Simulation summary

- Ge2Ni2PdW in P4mm, #99, +3.38% shear strain between [110] and [001]: HSE06 computed VBM–CBM gap 0.00 eV
- Pb5Se6Sn in P-3m1, #164, +3% uniaxial strain along [0001]: LDA computed VBM–CBM gap 0.00 eV
- Rb4KNaAs2 in P-6m2: HSE06 computed VBM–CBM gap 0.44 eV
- Bi3S4 in R-3m, #166: HISS computed VBM–CBM gap 0.00 eV